DFT results

At the r2SCAN level, a carbon-on-hafnium substitution (C_Hf) in HfO2 (#29) (remark: this charge state isn't settled) shows a Bader charge of the C atom in charge state -4 of 0.02 e.

According to PBEsol, Al at the Cu(111)/Ta2N(0001) coincidence interface (trigonal Ta2N, Ta-terminated) (1 solute per 0.72 nm², 13:9 surface unit cell match, twist angle 13.9°, Ta2N strain -1.2% and -1.2%) (remark: the same calculation in r2SCAN missed its lab check; an idealized interface, with no sites tried inside the Ta2N; the conductor would break within itself first) has a Rice-Wang change in work of separation per solute atom, solute on the Cu fracture surface (negative if embrittling) of -0.10 eV.

At the HSE06 level, V_O defect in amorphous InGaZnO4 with a low density of 5.24 g/cm³ (simulation cell of 168 atoms, sample ID 7) (remark: a learned potential made the glass; not checked against measurements; corrected for the glass's own relaxation; a lower path may be missing) shows a long-range migration barrier from the lowest-energy site, charge state +2 of 1.49 eV.

At the RPBE//rev-vdW-DF2 level, the reaction Ru(dmbd)* → Ru* + dmbd* on Ru/Si-terminated CsCl-type RuSi(110) (dmbd: 2,3-dimethylbutadiene) (remark: the barrier may be too low, as DFT didn't follow the whole path; DFT didn't follow the whole path; the saddle is mainly another motion than the bond's breaking) shows an activation energy from the adsorbed reactant of 2.24 eV.